Calculated properties

Calculations on the (010) surface of HfWO4 [Cmmm] (3.5 Å film) with PBE yield a mean nearest-neighbour (NN) spacing of 2.001 angstrom, a vertical distance between the film's topmost and bottommost nuclei of 2.457 angstrom and a separation of the closest pair of atoms of 1.963 angstrom. With PBE, we obtain for the (010) facet of Fe-Co compound Fe2Co [Fmmm, #69] (film thickness 10.1 Å) a mean nearest-neighbour (NN) spacing of 2.429 angstrom, a vertical distance between the film's topmost and bottommost nuclei of 8.108 angstrom and a separation of the closest pair of atoms of 2.376 angstrom. With PBEsol, we obtain for the (110) facet of CsCl-type SmCd [Pm-3m, #221] (film thickness 5.4 Å) a mean nearest-neighbour (NN) spacing of 3.190 angstrom, a vertical distance between the film's topmost and bottommost nuclei of 2.759 angstrom and a separation of the closest pair of atoms of 3.190 angstrom. With PBE, we obtain for the (110) facet of Ti-Nb compound Ti2Nb5 [C2/m, #12] (film thickness 13.5 Å) a mean nearest-neighbour (NN) spacing of 2.720 angstrom, a vertical distance between the film's topmost and bottommost nuclei of 12.37 angstrom and a separation of the closest pair of atoms of 2.645 angstrom. With PBE, we obtain for the (10-10) surface of NiAu [R-3m] (5.7 Å film) a mean nearest-neighbour (NN) spacing of 2.537 angstrom, a vertical distance between the film's topmost and bottommost nuclei of 5.007 angstrom and a separation of the closest pair of atoms of 2.419 angstrom. With PBEsol, we obtain for the (010) facet of TaW2Ge2Si4 [Cm, #8] (film thickness 6.9 Å) a mean nearest-neighbour (NN) spacing of 2.562 angstrom, a vertical distance between the film's topmost and bottommost nuclei of 5.081 angstrom and a separation of the closest pair of atoms of 2.492 angstrom. Calculations on the (010) facet of palladium nickel silicide PdNiSi2 [Pmn2_1, #31] (film thickness 10.7 Å) with PBEsol yield a mean nearest-neighbour (NN) spacing of 2.327 angstrom, a vertical distance between the film's topmost and bottommost nuclei of 9.497 angstrom and a separation of the closest pair of atoms of 2.247 angstrom. With PBEsol, we obtain for the (100) facet of epsilon-Ag3Sn (film thickness 4.8 Å) a mean nearest-neighbour (NN) spacing of 2.914 angstrom, a vertical distance between the film's topmost and bottommost nuclei of 2.539 angstrom and a separation of the closest pair of atoms of 2.908 angstrom. Calculations on the (0001) facet of β-Si3N4 (film thickness 4.3 Å) with LDA yield a mean nearest-neighbour (NN) spacing of 1.658 angstrom, a vertical distance between the film's topmost and bottommost nuclei of 3.576 angstrom and a separation of the closest pair of atoms of 1.602 angstrom. With PBEsol, we obtain for a (100) slab of ordered W0.5Mo0.5Si2 (~8 Å thick ({001} of the parent tetragonal lattice), outermost Si replaced by Ge) a mean nearest-neighbour (NN) spacing of 2.601 angstrom, an out-of-plane distance between the outermost atoms of 6.692 angstrom and a nearest-neighbour distance from a substitution site to the rest of the slab of 2.669 angstrom. Calculations on the (001) surface of HfSnO4 [P21/c] (8.0 Å film) with r2SCAN yield a mean nearest-neighbour (NN) spacing of 2.002 angstrom, a vertical distance between the film's topmost and bottommost nuclei of 6.848 angstrom and a separation of the closest pair of atoms of 1.938 angstrom.